{"compound": "NaLiSn2Br6", "space_group": "R3", "system": "neutral Br vacancy (site 2 of 2), 30-atom cell", "method": "LC-ωPBE", "calculated gap between filled and empty levels [eV]": 5.456, "net spin moment of the cell [μB]": 1, "largest spin moment on one atom [μB]": 0.321}
{"compound": "monoclinic NbNiO₄(100) surface", "space_group": "No. 12", "system": "11.4 Å film", "method": "r2SCAN meta-GGA", "magnetic moment [μB/atom]": 0.17}
{"compound": "rhombohedral H₆NiSr", "space_group": "No. 166", "system": "neutral V_H, 32-atom cell, from the pure elements", "method": "TPSS", "remark": "doubtful: it includes the strain energy of another functional's geometry", "formation energy [eV]": 0.65}
{"compound": "orthorhombic ordered Ta₂.₅Nb₁.₅Si₃", "space_group": "No. 38", "method": "optB88-vdW", "remark": "doubtful: it includes the strain energy of another functional's geometry", "formation energy [eV/atom]": -0.26}